At the PBEsol ΔSCF on r²SCAN+rVV10 geometries level, a surface Ge atom (bonded to O and 2 Ge, and to F of the adsorbate; 1.5 Å below the adsorbate-free surface's top heavy atom) beside reacted F2 (split into 2 × F (on Ge)) on (2×1)-reconstructed Ge(100) surface with one Ge–OH and one Ge–H per dimer, all Ge–OH on the same side of the row (coverage 0.78 per nm²) (remark: a 3p hole stands in for the 3d one; other products may be lower) shows an E_B(Ge 3d5/2) (adsorbate-free surface E_vac = 0, calibrated to one experimental line) of 34.94 eV and a ΔBE(Ge 3d5/2) vs. the substrate peak of 1.07 eV.